Calculated properties

[PBEsol] Zr7SnNb2C4N6 (space group Cm), far pair: density of states within about 0.4 eV of the Fermi level = 0.294 states/eV per atom
[PBEsol] wadsleyite (magnesium orthosilicate), point defect Ti_Mg (site 1 of 3), 1-in-8 replacement: net spin moment of the cell = 1.99 μB, largest spin moment on one atom = 1.286 μB
[r2SCAN] WFe2Al intermetallic (space group No. 123), point defect In_Al, 1-in-8 replacement (remark: doubtful): spin polarisation near the Fermi level = -0.27 %, net spin moment of the cell = 0.818 μB, largest spin moment on one atom = 2.254 μB
[r2SCAN+D3(BJ)-ATM] zircon-type ScVO4 (space group I41/amd), (110) surface, 4.8 Å film (remark: doubtful: it includes the strain energy of another functional's geometry): surface energy = 0.99 J/m2
[r2SCAN] KHO (space group P21/c): energy of formation = -1.44 eV/atom; vs measured: KHO (P21/m): formation enthalpy -429.69 kJ/mol
[HSE06] CoAu5In4 intermetallic (space group No. 8), (010) facet, 8.8-Å-thick slab: computed band gap = 0.00 eV
[PBEsol] Mg8Pt2Bi3 intermetallic (space group No. 65), point defect v_Bi^{0} (11-fold site), periodic cell with 26 atoms: density of states within about 0.4 eV of the Fermi level = 0.346 states/eV per atom
[PBEsol+D3(BJ)] InGa3Al2N6 (indium gallium aluminum nitride) (space group No. 3), point defect v_Ga^{0} (site 2 of 2), periodic cell with 24 atoms: net spin moment of the cell = 3 μB, largest spin moment on one atom = 0.254 μB